Simulation summary

Task: estimate the ωB97M-V//ωB97X-D3(BJ) result for the gas-phase dissociative ionization e⁻ + TeH → Te⁺ + H + 2 e⁻ (remark: not checked against measurements).
Answer: 0 K thermochemical limit for the reaction 11.73 eV

Q: What does r2SCAN-D4//ωB97X-D3(BJ) give for the electron-attachment-induced fragmentation of vapor-phase CBr2 into CBr⁻ and neutral Br (remark: not checked against measurements)?
A: The 0 K thermochemical limit for the reaction is 1.15 eV.

Q: What does PBE0-D3(BJ)//ωB97X-D3(BJ) give for the gas-phase dissociative electron attachment e⁻ + MgCl(OtBu) → MgCl + OtBu⁻ (remark: not checked against measurements)?
A: The 0 K thermochemical limit for the reaction is 2.19 eV.

Task: estimate the r2SCAN-D4//ωB97X-D3(BJ) result for the gas-phase dissociative electron attachment e⁻ + Ga(GeH3)Cl2 → Ga(GeH3)Cl⁻ + Cl (remark: not checked against measurements).
Answer: 0 K thermochemical limit for the reaction 1.99 eV

Task: estimate the r2SCAN-D4//ωB97X-D3(BJ) result for the gas-phase dissociative ionization e⁻ + Ni(C2H4)(CO)3 → Ni(C2H4)(CO)2⁺ + CO + 2 e⁻ (remark: not checked against measurements; the double hybrid and the other functionals disagree).
Answer: 0 K thermochemical limit for the reaction 9.31 eV

Q: What does CCSD(T)//ωB97X-D3(BJ) give for the gas-phase ion-pair formation e⁻ + Zn(allyl)2 → Zn(allyl)⁺ + allyl⁻ + e⁻ (remark: not checked against measurements)?
A: The 0 K thermochemical limit for the reaction is 8.98 eV.

Task: estimate the CCSD(T)//ωB97X-D3(BJ) result for SnF⁺ formation from gas-phase SnFCl (e⁻ + SnFCl → SnF⁺ + Cl + 2e⁻) (remark: not checked against measurements).
Answer: 0 K thermochemical limit for the reaction 11.26 eV

Q: What does PBE0-D3(BJ)//ωB97X-D3(BJ) give for the gas-phase ion-pair formation e⁻ + Si(OMe)3 → Si(OMe)2⁺ + OCH3⁻ + e⁻ (remark: not checked against measurements)?
A: The 0 K thermochemical limit for the reaction is 9.81 eV.

Q: What does CCSD(T)//ωB97X-D3(BJ) give for the gas-phase dissociative electron attachment e⁻ + GaH2(OtBu) → GaH2⁻ + OtBu (remark: not checked against measurements)?
A: The 0 K thermochemical limit for the reaction is 3.04 eV.

Q: What does PBE0-D3(BJ)//ωB97X-D3(BJ) give for the gas-phase dissociative electron attachment e⁻ + SiHBr2 → SiHBr + Br⁻ (remark: not checked against measurements)?
A: The 0 K thermochemical limit for the reaction is -0.42 eV.

Q: What does CCSD(T)//ωB97X-D3(BJ) give for the gas-phase dissociative electron attachment e⁻ + GaMe2(OH2) → GaMe(OH2) + CH3⁻ (remark: not checked against measurements)?
A: The 0 K thermochemical limit for the reaction is 1.41 eV.

Task: estimate the r2SCAN-D4//ωB97X-D3(BJ) result for the gas-phase dissociative electron attachment e⁻ + GeEtCl2 → GeCl2⁻ + C2H5 (remark: not checked against measurements).
Answer: 0 K thermochemical limit for the reaction -0.40 eV

Q: What does r2SCAN-D4//ωB97X-D3(BJ) give for the gas-phase dissociative ionization e⁻ + HfCl3(OPh) → HfCl3⁺ + OPh + 2 e⁻ (remark: not checked against measurements)?
A: The 0 K thermochemical limit for the reaction is 12.22 eV.

Task: estimate the r2SCAN-D4//ωB97X-D3(BJ) result for the gas-phase dissociative electron attachment e⁻ + MeOCH2CH2OMe → CH3OCHCH2OCH3⁻ (as loosely held pieces) + H (parent molecule: 1,2-dimethoxyethane) (remark: not checked against measurements).
Answer: 0 K thermochemical limit for the reaction 2.55 eV

Q: What does CCSD(T)//ωB97X-D3(BJ) give for the dipolar dissociation (DD) channel e⁻ + SeH(NH2) → H⁻ + [Se(NH2)]⁺ + e⁻ (gas phase) (remark: not checked against measurements)?
A: The 0 K thermochemical limit for the reaction is 10.59 eV.

Q: What does B2GP-PLYP-D3(BJ)//ωB97X-D3(BJ) give for the gas-phase dissociative ionization e⁻ + GaCl2(PH3) → GaCl(PH3) + Cl⁺ + 2 e⁻ (remark: not checked against measurements)?
A: The 0 K thermochemical limit for the reaction is 15.22 eV.

Q: What does r2SCAN-D4//ωB97X-D3(BJ) give for the gas-phase ion-pair formation e⁻ + AlMe2(nBu) → AlMe2⁻ + nBu⁺ (rearranged) + e⁻ (remark: not checked against measurements)?
A: The 0 K thermochemical limit for the reaction is 9.44 eV.

Q: What does B2GP-PLYP-D3(BJ)//ωB97X-D3(BJ) give for CFCl2⁺ formation from gas-phase CFCl2Br (e⁻ + CFCl2Br → CFCl2⁺ + Br + 2e⁻) (remark: this method's mean absolute error is over its lab check's limit)?
A: The 0 K thermochemical limit for the reaction is 10.61 eV.

Q: What does CCSD(T)//ωB97X-D3(BJ) give for the gas-phase negative-ion formation process OH + e⁻ → H + O⁻ (remark: not checked against measurements)?
A: The 0 K thermochemical limit for the reaction is 2.95 eV.

Q: What does r2SCAN-D4//ωB97X-D3(BJ) give for the gas-phase ion-pair formation e⁻ + AlCl3(SMe2) → AlCl2(SMe2)⁺ + Cl⁻ + e⁻ (remark: not checked against measurements)?
A: The 0 K thermochemical limit for the reaction is 7.67 eV.

Task: estimate the CCSD(T)//ωB97X-D3(BJ) result for dissociative electron ionisation of an isolated RhFCl2 molecule giving neutral RhCl2, F⁺ and 2 outgoing electrons (remark: not checked against measurements).
Answer: 0 K thermochemical limit for the reaction 20.23 eV

Task: estimate the PBE0-D3(BJ)//ωB97X-D3(BJ) result for the gas-phase ion-pair formation e⁻ + RuI → Ru⁺ + I⁻ + e⁻ (remark: not checked against measurements; includes a large, rough spin-orbit shift; an atom's spin-orbit lowering may be too small).
Answer: 0 K thermochemical limit for the reaction 6.92 eV

Q: What does ωB97M-V//ωB97X-D3(BJ) give for the gas-phase dissociative electron attachment e⁻ + VI → V⁻ + I (remark: not checked against measurements; includes a large, rough spin-orbit shift)?
A: The 0 K thermochemical limit for the reaction is 2.44 eV.

Task: estimate the B2GP-PLYP-D3(BJ)//ωB97X-D3(BJ) result for the gas-phase dissociative ionization e⁻ + ZnEt(NCO) → ZnEt + NCO⁺ + 2 e⁻ (remark: not checked against measurements).
Answer: 0 K thermochemical limit for the reaction 16.37 eV

Q: What does r2SCAN-D4//ωB97X-D3(BJ) give for the gas-phase ion-pair formation e⁻ + SiH2(NMe3) → SiH(NMe3)⁺ + H⁻ + e⁻ (remark: not checked against measurements)?
A: The 0 K thermochemical limit for the reaction is 8.65 eV.

Q: What does PBE0-D3(BJ)//ωB97X-D3(BJ) give for the gas-phase dissociative ionization e⁻ + InMe(OAc) → In(OAc)⁺ + CH3 + 2 e⁻ (remark: not checked against measurements)?
A: The 0 K thermochemical limit for the reaction is 9.43 eV.

Q: What does r2SCAN-D4//ωB97X-D3(BJ) give for the gas-phase dissociative ionization e⁻ + MoO2(OMe) → MoO(OMe) + O⁺ + 2 e⁻ (remark: not checked against measurements)?
A: The 0 K thermochemical limit for the reaction is 20.23 eV.

Task: estimate the CCSD(T)//ωB97X-D3(BJ) result for the electron-induced heterolytic dissociation MoH(CO)3 → MoH(CO)2⁻ + CO⁺ in the gas phase (remark: not checked against measurements; a ground state's spin is unsure).
Answer: 0 K thermochemical limit for the reaction 13.69 eV

Task: estimate the B2GP-PLYP-D3(BJ)//ωB97X-D3(BJ) result for the gas-phase dissociative ionization e⁻ + SnMe2(OMe)2 → SnMe2(OMe) + OCH3⁺ (rearranged) + 2 e⁻ (remark: not checked against measurements).
Answer: 0 K thermochemical limit for the reaction 10.66 eV

Task: estimate the B2GP-PLYP-D3(BJ)//ωB97X-D3(BJ) result for dissociative electron ionisation of an isolated RhCl(CO) molecule giving neutral Rh(CO), Cl⁺ and 2 outgoing electrons (remark: not checked against measurements; a ground state's spin is unsure).
Answer: 0 K thermochemical limit for the reaction 16.04 eV

Q: What does CCSD(T)//ωB97X-D3(BJ) give for the gas-phase dissociative ionization e⁻ + GeEt → Ge⁺ + C2H5 + 2 e⁻ (remark: not checked against measurements)?
A: The 0 K thermochemical limit for the reaction is 10.21 eV.

Q: What does r2SCAN-D4//ωB97X-D3(BJ) give for the gas-phase dissociative ionization e⁻ + ZnMe2(NHMe2) → ZnMe2⁺ + HNMe2 + 2 e⁻ (remark: not checked against measurements)?
A: The 0 K thermochemical limit for the reaction is 9.16 eV.